| compound | space group | case | method | remark | result |
|---|---|---|---|---|---|
| Ti$_{3}$Mo$_{3}$Ru$_{7}$ | No. 160 | - | r2SCAN+SOC | - | density of states N(E) averaged over approximately E$_{F}$ ± 0.4 eV 1.174 states/eV per atom |
| NbPtS$_{3}$Se | No. 6 | - | rVV10 | - | density of states N(E) averaged over approximately E$_{F}$ ± 0.4 eV 0.427 states/eV per atom; Hill shear modulus 29.40 GPa; Hill Young's modulus E$_{H}$ 73.82 GPa; Hill-averaged Poisson ratio 0.256 |
| MgMoN$_{2}$ | No. 194 | Ca dopant on a Mo site (Ca$_\text{Mo}$), 1 in every 8 substituted | DFT-r2SCAN | - | lattice parameter along the a axis 2.960 Å; c lattice constant 10.48 Å; average distance from the dopant site to its 6 nearest neighbors 2.250 Å; change in average atomic volume 3.133 % |
| SrRhGe$_{3}$ | No. 107 | - | HISS | - | density of states N(E) averaged over approximately E$_{F}$ ± 0.2 eV 0.283 states/eV per atom |
| Zn$_{5}$Te$_{2}$SSe$_{2}$ | No. 1 | - | PET-MAD-S 1.6 (machine-learned potential) | - | volume 24 Å^3/atom |
| Pd$_{2}$AsSe | No. 14 | (001) surface, 5.7 Å thick film | TM | doubtful: it includes the strain energy of another functional's geometry | γ$_{surf}$ 0.9 J m⁻² |
| Mn$_{2}$Pd$_{3}$ | No. 139 | - | MACE-MPA-0 (machine-learned potential) | not the ground state | enthalpy of formation -0.2 eV/atom |
| Sn4Sb2Te5Se3 | P1 | - | SevenNet-0 (machine-learned potential) | doubtful: it relaxed to a cell whose proportions differ from the given one's by over 8% | volume 34 Å^3/atom |
| MgSc$_{2}$Fe | No. 123 | - | MS1 | doubtful | Fermi velocity averaged over the Fermi surface 3.183 10⁵ m/s |
| Sr$_{2}$MgAu | No. 123 | (110) surface, 8.1 Å thick film | DFT-r2SCAN | - | γ$_{surf}$ 0.5 J m⁻² |
| CdHg2S3 | I-4m2 | (100) surface, 6.2 Å film | HISS+SOC | - | valence band maximum below the vacuum level 6.4 eV |
| TlSe-type InGaTe$_{2}$ | - | - | HSEsol | - | calculated highest occupied to lowest unoccupied eigenvalue gap 0.037 eV |
| Y2Au2Sn | P42/mnm | (100) surface, 11.7 Å film | DFT-r2SCAN | - | E$_{vac}$ − E$_{F}$ 3.4 eV |
| Sc$_{2}$CuS | No. 63 | (001) surface, 11.2 Å thick film | DFT-PBEsol | - | γ$_{surf}$ 1.4 J m⁻² |
| ZnTaNbN$_{4}$ | No. 74 | - | mBEEF | - | volume 12 Å^3/atom |
| LiSrBi | No. 129 | - | DFT (LDA) | - | volume 27 Å^3/atom |